DFT results

PET-OMat-S (machine-learned potential) gives beryllium cadmium sulfide (BeCd2S3) [P3m1, no. 156] a formation energy of -0.65 eV/atom. DFT (LDA) predicts that CsRb3H4Po4 [Imm2] has a formation energy of -0.54 eV/atom.